First-principles data

trigonal Zr2Ni4GaSb (zirconium nickel gallium antimonide) (space group P-3m1), -1% uniaxial deformation along [1-100] by PBEsol+DMFT -> maximum long-time d-shell magnetic moment in the paramagnetic phase 0.060 Bohr magnetons, max. instantaneous d moment 1.029 Bohr magnetons, mass enhancement factor 1.185
monoclinic FeRu2Co2Pt4 intermetallic (space group Cm) by PBEsol+DMFT -> maximum long-time d-shell magnetic moment in the paramagnetic phase 2.355 Bohr magnetons, max. instantaneous d moment 2.708 Bohr magnetons
güggenite (MgCu2O3) by PBEsol+DMFT -> maximum long-time d-shell magnetic moment in the paramagnetic phase 0.855 Bohr magnetons, max. instantaneous d moment 0.937 Bohr magnetons
Heusler TiCo2Ga by PBEsol+DMFT -> maximum long-time d-shell magnetic moment in the paramagnetic phase 0.372 Bohr magnetons, max. instantaneous d moment 1.577 Bohr magnetons, mass enhancement factor 1.709